Computed values

* bare Ru(0001), reaction Ru(acac)2(CO)2 → Ru(acac)2(CO)* + CO* (Ru(acac)2(CO)2 = bis(acetylacetonato)dicarbonylruthenium) at a full inhibitor layer of acetic acid (bound by AcOH → C2H3O2* + ½ H2; 7.6 per nm²), less one molecule per cell,, 1.57 nm² cell: r2SCAN+rVV10 (remark: not checked against measurements; a higher saddle may lie on the way; from a constrained structure, not a true saddle; the inhibitors move aside, over an unknown barrier; the top may be a constrained point on the way into the layer) ETS relative to the separated reactants 1.28 eV, shift of the transition-state energy by the inhibitor, inhibited less uninhibited surface, each at its best site 5.10 eV
* amorphous HfO₂ surface with an OH density of 6.7 nm⁻², reaction Hf(NEtMe)4 → Hf(NEtMe)3* + NEtMe* (Hf(NEtMe)4 = tetrakis(ethylmethylamido)hafnium), 1.19 nm² supercell: rev-vdW-DF2//r2SCAN+rVV10 (remark: not checked against measurements; one patch of a glass that a learned potential made) reaction energy to the adsorbed products, relative to the separated reactants -0.48 eV
* pristine TiN(100), reaction [C6H6N]* + GaCl3 → Cl* + [C6H6N]GaCl2 at a full inhibitor layer of aniline (bound by aniline → C6H6N* + ½ H2; 4.5 per nm²), 1.78 nm² supercell: rev-vdW-DF2//r2SCAN+rVV10 (remark: not checked against measurements; an unconfirmed saddle; its electronic state is in doubt) activation barrier relative to the adsorbed state 1.60 eV
* clean W(110) surface, MoCl5 adsorbed on a full inhibitor layer of (dimethylamino)dimethyl(3,3,3-trifluoropropyl)silane (bound by SiMe2(C2H4CF3)(NMe2) → SiC6H13NF3* + CH3*; 1.3 per nm²), 1.48 nm² supercell: rev-vdW-DF2//r2SCAN+rVV10 (remark: not checked against measurements; the inhibitors move aside, over an unknown barrier) adsorption energy for molecular (undissociated) adsorption, negative if favourable -5.37 eV
* disordered RuO2 layer on Ru(0001), with 3.8 OH per nm² (a model of ruthenium's native oxide), reaction O-H* + Ru(EtCp)2 → O-Ru(EtCp)* + EtCpH (Ru(EtCp)2 = bis(ethylcyclopentadienyl)ruthenium) at a full inhibitor layer of bis(dimethylamino)dimethylsilane (bound by SiMe2(NMe2)2 + H* → SiC4H12N* + C2H7N; 1.9 per nm²), 1.57 nm² cell: rev-vdW-DF2//r2SCAN+rVV10 (remark: not checked against measurements; its electronic state is in doubt; one patch of a glass that a learned potential made) overall reaction energy, separated reactants to separated products 1.42 eV
* hydroxylated wz-ZnO(0001) slab with a bridging OH surface density of 5.6 nm⁻², reaction O-H* + Ru(EtCp)2 → O-Ru(EtCp)* + EtCpH (Ru(EtCp)2 = bis(ethylcyclopentadienyl)ruthenium) at a full inhibitor layer of (dimethylamino)trimethylsilane (bound by SiMe3(NMe2) + H* → SiC3H9* + C2H7N; 2.8 per nm²), less one molecule per cell,, supercell area 1.44 nm², p_gas = 10 Pa: transition-state theory on rev-vdW-DF2//r2SCAN+rVV10 (remark: not checked against measurements; an unconfirmed saddle; the polar slab has an unscreened field; with estimated vibrations) Arrhenius activation energy at 250 °C, relative to the adsorbed state 2.31 eV, log10 of the first-order rate constant for reaction of the adsorbed species, in s⁻¹, at 250 °C -9.3, common logarithm of the rate coefficient for the reverse process (per second) at 250 °C 9.8, log10 of the reactive sticking coefficient at 250 °C -20.5
* O(0.25 ML, hcp, 2×2)/Ru(0001) versus a-SiO₂ with 4.1 OH/nm², initial uptake of methoxo(methyl)bis(methylcyclopentadienyl)hafnium with no inhibitor, partial pressure of the precursor: 10 Pa: transition-state theory on optB88-vdW//r2SCAN+rVV10 (no better than guessing on published processes) (remark: r2SCAN+rVV10 missed its lab check on sticking probabilities; first steps on ideal surfaces, not a film's selectivity; one patch of a glass that a learned potential made; the reference surface relaxed to a lower form; the slab has a lower form; this approach missed its lab check on selectivity) log10[R(O-covered Ru)/R(SiO₂)] at T = 150 °C 0.0, log10[R(O-covered Ru)/R(SiO₂)] at T = 250 °C 0.0, log10[R(O-covered Ru)/R(SiO₂)] at T = 350 °C 0.0
* amorphous Si3N4 with 4.3 NH2 and 4.3 NH per nm², bis(ethylcyclopentadienyl)ruthenium adsorbed on a full inhibitor layer of phenol (bound by phenol → C6H5O* + H*; 1.7 per nm²), 1.16 nm² cell: optB88-vdW//r2SCAN+rVV10 (remark: not checked against measurements; one patch of a glass that a learned potential made; the slab has a lower form) adsorption energy for molecular (undissociated) adsorption, negative if favourable -1.32 eV
* model native oxide of W: a-WO₃, 4.1 OH nm⁻², tetrakis(dimethylamido)hafnium adsorbed on a full inhibitor layer of butylphosphonic acid (bound by BuPO3H2 + OH* → PC4H10O3* + H2O; 1.4 per nm²), less one molecule per cell,, 1.46 nm² supercell: transition-state theory on rev-vdW-DF2//r2SCAN+rVV10 (remark: not checked against measurements; one patch of a glass that a learned potential made; with estimated vibrations) activation energy for molecular desorption from the Arrhenius equation at 250 °C 1.02 eV, log10 k_des (k_des in s⁻¹) for desorption of the intact molecule at 150 °C 10.5, log10 k_des (k_des in s⁻¹) for desorption of the intact molecule at 250 °C 12.8
* bare Cu(111), reaction C6H9* + H2O → BuCCH + OH* at a full inhibitor layer of 1-hexyne (bound by BuCCH → C6H9* + ½ H2; 6.1 per nm²), 1.48 nm² cell, gas at 10 Pa: transition-state theory on rev-vdW-DF2//r2SCAN+rVV10 (remark: r2SCAN+rVV10 missed its lab check on layers' densities and losses) common logarithm of the rate coefficient for the reverse process (per second) at 250 °C 8.7, log10 of the reactive sticking coefficient at 250 °C -11.5
* Si₀.₅Ge₀.₅(100) terminated with OH on the Si atom and H on the Ge atom of every dimer, on alternate sides of the row, reaction Ge-H* + MoO2Cl2 → Ge-(MoO2Cl2·H)*, 1.22 nm² supercell: optB88-vdW//r2SCAN+rVV10 (remark: not checked against measurements; one random arrangement of the alloy) reaction energy to the adsorbed products, relative to the separated reactants -0.68 eV
* amorphous Al₂O₃ surface with an OH density of 7.2 nm⁻², reaction O-H* + WOCl4 → O-WOCl3* + HCl at a full inhibitor layer of aniline (bound by aniline + OH* → C6H6N* + H2O; 4.5 per nm²), less one molecule per cell,, supercell area 1.11 nm², p_gas = 10 Pa: transition-state theory on optB88-vdW//r2SCAN+rVV10 (remark: not checked against measurements; from a constrained structure, not a true saddle; one patch of a glass that a learned potential made; the slab has a lower form; the true top may be higher; with estimated vibrations) log10 of the first-order rate constant for reaction of the adsorbed species, in s⁻¹, at 400 °C -2.5
* (3 OH + 1 H₂O) per 4 top Ga atoms on GaN(0001), reaction O-H* + Hf(NMe2)4 → O-Hf(NMe2)3* + HNMe2 (with further changes of bonds; Hf(NMe2)4 = tetrakis(dimethylamido)hafnium), 1.05 nm² supercell: optB88-vdW//r2SCAN+rVV10 (remark: r2SCAN+rVV10 missed its lab check on barriers; a lower path may exist; the polar slab has an unscreened field; the slab has a lower form) ETS relative to the separated reactants -0.84 eV
* amorphous SiO₂ surface with an OH density of 4.1 nm⁻², reaction O-H* + Ru(EtCp)2 → O-Ru(EtCp)* + EtCpH (Ru(EtCp)2 = bis(ethylcyclopentadienyl)ruthenium) at a full inhibitor layer of (dimethylamino)dimethyl(3,3,3-trifluoropropyl)silane (bound by SiMe2(C2H4CF3)(NMe2) + H* → SiC5H10F3* + C2H7N; 2.1 per nm²), less one molecule per cell,, supercell area 1.45 nm², p_gas = 10 Pa: transition-state theory on ωB97M-V//r2SCAN+rVV10 (remark: not checked against measurements; one patch of a glass that a learned potential made; the slab has a lower form; with estimated vibrations) −kB d ln k_des/d(1/T) of the gaseous product at 250 °C 1.24 eV, log10(k_des/s⁻¹) of the gaseous product at 250 °C 8.5
* pristine NiAl(110), HfCl4 adsorbed on a full inhibitor layer of butanethiol (bound by BuSH → C4H9S* + ½ H2; 6.5 per nm²), less one molecule per cell,, 0.92 nm² supercell: transition-state theory on optB88-vdW//r2SCAN+rVV10 (remark: not checked against measurements; the reference layer relaxed to a lower form; with estimated vibrations) log10 k_des (k_des in s⁻¹) for desorption of the intact molecule at 150 °C 11.3, log10 k_des (k_des in s⁻¹) for desorption of the intact molecule at 250 °C 12.3, log10 k_des (k_des in s⁻¹) for desorption of the intact molecule at 350 °C 13.0
* Si(110) slab with one H adsorbed on each Si atom of the top layer, reaction Si-H* + HfCl4 → Si-HfCl3* + HCl, supercell area 1.25 nm², p_gas = 10 Pa: transition-state theory on ωB97M-V//r2SCAN+rVV10 (remark: r2SCAN+rVV10 missed its lab check on sticking probabilities; with estimated vibrations) log10(r_net / s⁻¹) per site at 150 °C, competing reactions neglected -22.1, log10(r_net / s⁻¹) per site at 250 °C, competing reactions neglected -18.0, log10(r_net / s⁻¹) per site at 350 °C, competing reactions neglected -15.1, log10(r_net / s⁻¹) per site at 450 °C, competing reactions neglected -13.0
* clean Co(0001) surface, H2O adsorbed on a full inhibitor layer of (dimethylamino)trimethylsilane (bound by SiMe3(NMe2) → SiC5H14N* + ½ H2; 2.0 per nm²), 1.47 nm² supercell: RPBE//r2SCAN+rVV10 (remark: r2SCAN+rVV10 missed its lab check on layers' densities and losses) adsorption energy for molecular (undissociated) adsorption, negative if favourable 0.01 eV
* hydroxylated rutile SnO2(110), with 4.7 terminal OH and 4.7 bridging OH per nm², reaction O-[C3H9Si]* + MoO2Cl2 → O-MoO2Cl* + [C3H9Si]Cl at a full inhibitor layer of (dimethylamino)trimethylsilane (bound by SiMe3(NMe2) + H* → SiC3H9* + C2H7N; 2.3 per nm²), 1.29 nm² cell: r2SCAN+rVV10 (remark: an unconfirmed saddle; sensitive to the slab's thickness) Bader net atomic charge of the reacting O at the saddle point -1.30 e, Bader net atomic charge of the reacting Si at the saddle point 2.87 e, Bader net atomic charge of the reacting Mo at the saddle point 2.63 e, Bader net atomic charge of the reacting Cl at the saddle point -0.65 e
* clean Mo(110) surface, reaction Si(NCO)4 → Si(NCO)3* + NCO* at a full inhibitor layer of aniline (bound by aniline → C6H6N* + ½ H2; 2.6 per nm²), less one molecule per cell,, 1.54 nm² supercell: r2SCAN+rVV10 Si–N distance between the reacting atoms in the transition state 1.99 Å, Si–Mo distance between the reacting atoms in the transition state 2.45 Å, N–Mo distance between the reacting atoms in the transition state 2.53 Å